Calculated properties

Task: estimate the r²SCAN0 result for NiTa2O6 (P42/mnm) (spins ferromagnetic).
Answer: computed band-gap energy 5.4 eV